DFT results

formula & symmetry & method & calculated smallest direct band-gap energy Eg,dir [eV] \\
\hline
alpha-NaOH & Cmcm & HSE06 & 4.70 \\